{"compound": "melt-quenched amorphous InGaZnO₄ (quench rate 270 K/ps)", "system": "96 O atoms, defect-free, quenched sample 1", "method": "r2SCAN meta-GGA", "remark": "not checked against measurements; a learned potential made the glass", "site-to-site standard deviation of the initial-state oxygen 1s core-level shift [eV]": 0.33, "lowest initial-state O 1s BE shift relative to the site average [eV]": -0.66, "highest O 1s binding energy shift from the atoms' average in the initial-state approximation [eV]": 0.82}
{"compound": "amorphous Ga-Zn oxide (Ga:Zn = 1:1)", "system": "90 O atoms, defect-free, quenched sample 1", "method": "r2SCAN meta-GGA", "remark": "not checked against measurements; a learned potential made the glass", "site-to-site standard deviation of the initial-state oxygen 1s core-level shift [eV]": 0.36, "lowest initial-state O 1s BE shift relative to the site average [eV]": -1.08, "highest O 1s binding energy shift from the atoms' average in the initial-state approximation [eV]": 0.80}
{"compound": "HfO₂/SiO₂:N/Si(001)", "system": "mean line of the regular O atoms inside the amorphous SiO2 on the channel's lower face in a stack", "method": "PBEsol on HSE06 geometries", "remark": "one small model of the interface", "SD of the initial-state O 1s CLS over atomic sites [eV]": 0.26}
{"compound": "amorphous HfO₂/amorphous In₂O₃ heterostructure", "system": "mean line of the regular O atoms inside the amorphous HfO2 in a stack", "method": "PBEsol on HSE06 geometries", "remark": "one small model of the interface", "SD of the initial-state O 1s CLS over atomic sites [eV]": 0.23}
{"compound": "Al₂O₃/Ge(001)", "system": "mean line of the regular O atoms inside the amorphous Al2O3 in a stack", "method": "PBEsol on HSE06 geometries", "remark": "one small model of the interface", "SD of the initial-state O 1s CLS over atomic sites [eV]": 0.46}
{"compound": "Ge(001)–GeO₂ interface model 2", "system": "mean line of the regular O atoms inside the amorphous GeO2 in a stack", "method": "PBEsol on HSE06 geometries", "remark": "one small model of the interface", "SD of the initial-state O 1s CLS over atomic sites [eV]": 0.10}
{"compound": "In₂O₃ in the amorphous phase", "system": "108 O atoms, defect-free, quenched sample 4", "method": "r2SCAN meta-GGA", "remark": "not checked against measurements; a learned potential made the glass", "site-to-site standard deviation of the initial-state oxygen 1s core-level shift [eV]": 0.32, "lowest initial-state O 1s BE shift relative to the site average [eV]": -0.93, "highest O 1s binding energy shift from the atoms' average in the initial-state approximation [eV]": 0.60}
{"compound": "a-InZnO (In:Zn = 1:1)", "system": "90 O atoms, defect-free, quenched sample 3", "method": "r2SCAN meta-GGA", "remark": "not checked against measurements; a learned potential made the glass", "site-to-site standard deviation of the initial-state oxygen 1s core-level shift [eV]": 0.30, "lowest initial-state O 1s BE shift relative to the site average [eV]": -0.78, "highest O 1s binding energy shift from the atoms' average in the initial-state approximation [eV]": 0.83}
{"compound": "amorphous In-Ga-Zn-O (In:Ga:Zn = 1:3:2)", "system": "96 O atoms, defect-free, quenched sample 1", "method": "r2SCAN meta-GGA", "remark": "not checked against measurements; a learned potential made the glass", "site-to-site standard deviation of the initial-state oxygen 1s core-level shift [eV]": 0.33, "lowest initial-state O 1s BE shift relative to the site average [eV]": -0.95, "highest O 1s binding energy shift from the atoms' average in the initial-state approximation [eV]": 0.80}